We ran PBEsol on rhombohedral SnMgAs2 [R3m] (-3% uniaxial strain along [0001]) (remark: doubtful) and found that its DOS within ~0.2 eV of EF is 0.064 states/eV per atom. When CSi3 [P3m1] (+1% biaxial strain in the (0001) plane) is calculated with LDA, the DOS within ~0.2 eV of EF is 0.163 states/eV per atom. When tetragonal Ta2LaCeSe2 [P4mm] is calculated with r2SCAN, the DOS within ~0.2 eV of EF is 1.197 states/eV per atom. When tetragonal Co4Nb3Ti [P4/mmm] (+1% biaxial strain in the (001) plane) is calculated with PBE, the DOS within ~0.2 eV of EF is 0.941 states/eV per atom, the spin polarization P close to the Fermi level is 34.62 %, the largest on-site spin moment is 1.319 μ_B, the strain energy is 2.002 meV per atom and the avg. in-plane stress (+ = tension) is 2.348 GPa.